First-principles data

[SCAN] WCo2Al in Fm-3m, ferromagnetic configuration: net magnetic moment = 0.73 μB/atom
[PBE+U] Fe4SiO8 in P-1: net magnetic moment = 0.00 μB/atom
[PBEsol] CrS2 in Fd-3m, starting from the R-3m structure: net magnetic moment = 0.68 μB/atom
[PBE] α-Fe: net magnetic moment = 2.19 μB/atom; vs observed: saturation moment per atom 2.22 μB (ground state)
[HSEsol] Sr2TiRuO6 in P4/mmm, +3.6% biaxial strain parallel to (100): net magnetic moment = 0.12 μB/atom
[PW91] FeNiSn2 in P6/mmm: net magnetic moment = 0.49 μB/atom
[vdW-DF-cx] VSnS4, ultrathin sheet (remark: doubtful): net magnetic moment = 0.12 μB/atom
[PBEsol] LiNbO3-type MnSnO3, -3% biaxial strain parallel to (0001): net magnetic moment = 0.00 μB/atom
[PBE] BaTi3O6 in P4/mmm, P = 12 GPa (remark: doubtful: the run may have ended in a false, metastable or unconverged electronic or spin state): net magnetic moment = 0.17 μB/atom
[PBEsol] Fe8Co5Ni3 in P2/m, +0.8% biaxial strain parallel to (001): net magnetic moment = 2.06 μB/atom
[PBE] Zr6Mn6CuZn16 in Fm-3m: net magnetic moment = 0.55 μB/atom
[PBEsol] Mn3GaN in Pm-3m, +0.5% biaxial strain in the (001) plane: net magnetic moment = 0.60 μB/atom
[PBE] K2AgCrF6 in Fm-3m: net magnetic moment = 0.30 μB/atom
[AM05] Bi2TiAlO6 in Amm2: net magnetic moment = 0.00 μB/atom
[PBE+D2] CoPd in P-6m2: net magnetic moment = 1.08 μB/atom; vs observed: CoPd (Fm-3m): saturation moment per atom 1.16 μB (extrapolated to 0 K and infinite field, magnetic induction)
[rSCAN] PdCo3 in R-3m: net magnetic moment = 1.51 μB/atom